DFT results

* orthorhombic PtTmSi (Pnma): r²SCAN bulk resistivity times mean free path along the axis where the product is largest 23.7 ×10⁻¹⁶ Ω m²
* orthorhombic InBa₂GeTe₅ (Cmc2₁): r2SCAN+rVV10 bulk resistivity times mean free path along the axis where the product is largest 301 ×10⁻¹⁶ Ω m²
* monoclinic Y₄LaCa (C2/m): r²SCAN bulk resistivity times mean free path along the axis where the product is largest 58.3 ×10⁻¹⁶ Ω m²
* monoclinic ScCoSr₂O₆ (C2/m): r2SCAN+U bulk resistivity times mean free path along the axis where the product is largest 59.7 ×10⁻¹⁶ Ω m², spin polarization of the current -100 %
* tetragonal Rh₂RuLaB (P4/mmm): r²SCAN bulk resistivity times mean free path along the axis where the product is largest 13.0 ×10⁻¹⁶ Ω m²
* RhAuZn4 (Immm): r²SCAN bulk resistivity times mean free path along the axis where the product is largest 25.4 ×10⁻¹⁶ Ω m²
* tetragonal Pt (I4/mmm): r²SCAN bulk resistivity times mean free path along the axis where the product is largest 4.12 ×10⁻¹⁶ Ω m²
* YHf2Co9 (R-3m): r²SCAN bulk resistivity times mean free path along the axis where the product is largest 17.4 ×10⁻¹⁶ Ω m², spin polarization of the current 59 %
* rhombohedral PaAg₆Cl₁₂ (R3̄): r2SCAN+rVV10 bulk resistivity times mean free path along the axis where the product is largest 703 ×10⁻¹⁶ Ω m²
* tetragonal FeMg₃Sc₄ (P4/mmm): r²SCAN bulk resistivity times mean free path along the axis where the product is largest 112 ×10⁻¹⁶ Ω m²
* orthorhombic AuScY₂ (Imm2): r²SCAN bulk resistivity times mean free path along the axis where the product is largest 20.8 ×10⁻¹⁶ Ω m²
* LaCo3Si7 (R-3c): r²SCAN bulk resistivity times mean free path along the axis where the product is largest 81.5 ×10⁻¹⁶ Ω m²
* trigonal IrFeMgO₆ (P3̄1c): r2SCAN+U bulk resistivity times mean free path along the axis where the product is largest 44.5 ×10⁻¹⁶ Ω m², spin polarization of the current -82 %
* monoclinic Nb₃HfMg₂N₆ (C2/m): r²SCAN bulk resistivity times mean free path along the axis where the product is largest 35.9 ×10⁻¹⁶ Ω m²
* BaCa3Al8 (R3m): r²SCAN bulk resistivity times mean free path along the axis where the product is largest 18.1 ×10⁻¹⁶ Ω m²
* hexagonal Al₃AuPtNiZr₃ (P6̄): r²SCAN bulk resistivity times mean free path along the axis where the product is largest 59.2 ×10⁻¹⁶ Ω m²
* Ba2PdP (P21/m): r2SCAN+rVV10 bulk resistivity times mean free path along the axis where the product is largest 81.0 ×10⁻¹⁶ Ω m²
* tetragonal Al₂Au₂Tb (P4/nmm): r²SCAN bulk resistivity times mean free path along the axis where the product is largest 18.2 ×10⁻¹⁶ Ω m²
* Sc3AgAl2 (P4/mmm): r²SCAN bulk resistivity times mean free path along the axis where the product is largest 18.8 ×10⁻¹⁶ Ω m²
* orthorhombic AlPt₂Sr₂Li (Ibam): r²SCAN bulk resistivity times mean free path along the axis where the product is largest 59.9 ×10⁻¹⁶ Ω m²
* tetragonal Bi₄Ba₂Sb (I4/mmm): r2SCAN+rVV10 bulk resistivity times mean free path along the axis where the product is largest 23.2 ×10⁻¹⁶ Ω m²
* tetragonal Ru₂EuAs₂ (I4/mmm): r²SCAN bulk resistivity times mean free path along the axis where the product is largest 23.9 ×10⁻¹⁶ Ω m², spin polarization of the current -13 %
* TaFeGa (Imma): r²SCAN bulk resistivity times mean free path along the axis where the product is largest 18.6 ×10⁻¹⁶ Ω m², spin polarization of the current 9 %
* orthorhombic Ga₇Cu₂Y₃ (Cmmm): r²SCAN bulk resistivity times mean free path along the axis where the product is largest 39.7 ×10⁻¹⁶ Ω m²
* tetragonal Zn₂Rh₃Mo (P4/mmm): r²SCAN bulk resistivity times mean free path along the axis where the product is largest 14.1 ×10⁻¹⁶ Ω m²
* ScPd9Sb2 (P4/mmm): r²SCAN bulk resistivity times mean free path along the axis where the product is largest 52.4 ×10⁻¹⁶ Ω m²
* trigonal Ga₂Ru₃Pa (P3̄m1): r²SCAN bulk resistivity times mean free path along the axis where the product is largest 17.0 ×10⁻¹⁶ Ω m²
* tetragonal Ni₄HfB₄ (P4₂/nmc): r²SCAN bulk resistivity times mean free path along the axis where the product is largest 13.4 ×10⁻¹⁶ Ω m²
* orthorhombic GaCu₂Se₃ (Imm2): r²SCAN bulk resistivity times mean free path along the axis where the product is largest 30.7 ×10⁻¹⁶ Ω m²
* orthorhombic Zn₃PdCa₄ (Pmm2): r²SCAN bulk resistivity times mean free path along the axis where the product is largest 26.0 ×10⁻¹⁶ Ω m²
* trigonal Pt₂NiSc₃ (P3̄m1): r²SCAN bulk resistivity times mean free path along the axis where the product is largest 10.2 ×10⁻¹⁶ Ω m²
* orthorhombic Rh₅Mo₃ (Amm2): r²SCAN bulk resistivity times mean free path along the axis where the product is largest 14.3 ×10⁻¹⁶ Ω m²